[OFR2] Cd₆S₅Se in R3, Ga_Cd defect (site 1 of 4), 1 in every 12 substituted (remark: doubtful: it includes the strain energy of another functional's geometry): substitution energy = 1.0 eV
[DFT-LDA] Mg₂SiO₄ in P3̄m1, Ir_Mg defect (site 1 of 2), 1 in every 12 substituted (remark: doubtful: it includes the strain energy of another functional's geometry): substitution energy = 8.5 eV